Simulation summary

With DD-r2SCAN, we obtain for C on Si's site next to Hf on Si's site in β-Si3N4 (P63/m) (net spin 1 μB at charge +1 and 0 μB at charge 0, in a metastable form at charge 0) (remark: such barriers missed their lab check, and real ones can be far lower) a height of the crossing point above the initial-state minimum in the configuration coordinate diagram, hole capture at q = 0 of 0.14 eV and a Marcus-theory energy barrier to hole capture, initial charge 0 of 0.10 eV.